Simulation summary

| Formula | Space group | Case | Method | Result |
|---|---|---|---|---|
| Co2Hf2In5Zr2 | P2/m | neutral V_Zr defect, cell size N_atoms = 33 | GGA-PBEsol | density of states within about 0.4 eV of the Fermi energy 0.595 states/eV per atom |
| Se6Sn2Zr | R-3 | - | r²SCAN+D3(BJ) | calculated energy gap 0.3 eV |
| Al3As2In2P3 | Cm | (010) surface plane, 8.1 Å thin film | HISS+SOC | electron affinity 3.9 eV |
| TaNi | P63/mmc | - | r²SCAN | a 4.943 angstrom; lattice constant c 7.972 angstrom |
| ClKMoO5P | P4/nmm | (100) surface plane, 6.4 Å thin film | r²SCAN+rVV10 | largest single-site spin moment (m_max) 0.487 Bohr magnetons |
| Ti2Ru5Al3 | P2/m | (110) surface, 5.5 Å film | PBEsol+DMFT | largest long-lived d-shell local moment in the paramagnetic state 0.171 Bohr magnetons; largest unscreened (instantaneous) d-shell local moment 1.549 Bohr magnetons; ratio of the quasiparticle effective mass to the band mass 1.197 |
| Mo3V2 | R-3m | - | PET-OMAD-S (machine-learned potential) | volume per atom 14 Å^3/atom |
| Cu4Pt3 | I4/mmm | (101) surface plane, 8.2 Å thin film | HSE | work function Φ 4.9 eV |
| tribarium silicate | I4/mcm | Cr_Si defect, substituted fraction x = 1/4 | r²SCAN+rVV10 | substitution energy 3.4 eV |
| C5Mo2Si3 | Imm2 | - | LDA | calculated energy gap 0.0 eV |
| ordered SnSe0.625S0.375 | P1 | - | vdW-DF | calculated energy gap 0.8 eV |
| ordered Sn0.6Si0.4 | Imm2 | - | AM05 | calculated energy gap 0.0 eV |